DFT results

We ran GFN1-xTB (tight binding) on cubic Pd7Cd [#225] and found that its mean atomic volume is 15.9 A^3/atom.

We ran TASK on cubic LaSeCl [#216] and found that its E_onset (α = 10 μm⁻¹) is 4.232 eV, its optical reflectivity at a wavelength of 589 nm is 14.10 %, its index of refraction at 589 nm is 2.202, its imaginary part of the refractive index at 589 nm is 0.000, its index of refraction at 193 nm is 2.445 and its imaginary part of the refractive index at 193 nm is 1.116.

We ran PET-MAD-S 1.6 (machine-learned potential) on Ga2B5N6P [R3m] and found that its formation enthalpy is -0.58 eV atom⁻¹.

We ran optPBE-vdW on tetragonal Pd2AuIn [#123] and found that its density of states N(E) averaged over approximately EF ± 0.2 eV is 0.174 states/eV per atom, its Voigt–Reuss–Hill shear modulus is 49.05 GPa, its Young's modulus (Voigt–Reuss–Hill average) is 130.8 GPa, its single-crystal elastic constant C11 is 180.8 GPa, its single-crystal elastic constant C12 is 99.38 GPa and its single-crystal elastic constant C13 is 111.1 GPa.

We ran r2SCAN on delta-HfN (shear strain of +1.8% between the [110] and [001] directions) and found that its density of states N(E) averaged over approximately EF ± 0.2 eV is 0.295 states/eV per atom, its Fermi velocity averaged over the Fermi surface is 11.11 10⁵ m/s, its strain energy is 1.406 meV/atom and its shear stress component is 2.156 GPa.

We ran PBEsol on YSi [P21/m] and found that its bulk modulus B0 is 96 GPa.

When tetragonal BeMg3Te4 [#121] is calculated with PBEsol (remark: without LO-TO splitting), the highest-frequency Γ mode without LO–TO splitting is 429 cm-1.

We ran r2SCAN on hexagonal BaCu2 [#191] and found that its wavenumber of the lowest-lying optical phonon at the Brillouin zone centre (negative if imaginary) is 97.13 cm-1.

When NaLiSrSiO4 [I-4] is calculated with G0W0+BSE, the Eb (lowest direct exciton) is 0.764 eV, the energy of the lowest optically active exciton is 6.660 eV and the refractive index at 589 nm including excitonic effects is 1.747.

We ran PET-OMat-S (machine-learned potential) on tetragonal NiAu [#129] and found that its mean atomic volume is 14.3 A^3/atom.

When Sc2SbAsO6 [R3m] is calculated with PBEsol (remark: without LO-TO splitting), the highest-frequency Γ mode without LO–TO splitting is 744 cm-1.

When monoclinic Cd4Zn2Se3STe2 [#5] is calculated with optPBE-vdW, the formation enthalpy is -0.58 eV atom⁻¹.

We ran r²SCAN+D4 on rhombohedral KLaTe2 [#166] and found that its wavenumber of the lowest-lying optical phonon at the Brillouin zone centre (negative if imaginary) is 87.67 cm-1, its relative permittivity εr (electronic contribution, averaged over directions) is 5.623, its static refractive index n(0) averaged over directions is 2.371 and its birefringence (ne − no) is -0.351.

We ran r²SCAN+D3(BJ)-ATM on tetragonal CaCdSi [#129] and found that its density of states N(E) averaged over approximately EF ± 0.4 eV is 0.188 states/eV per atom.

We ran r²SCAN+SOC on tetragonal HfNbIn [#107] and found that its mean atomic volume is 20.4 A^3/atom.

When tetragonal Cs2SI4 [#139] is calculated with SCAN+rVV10, the formation enthalpy is -1.13 eV atom⁻¹.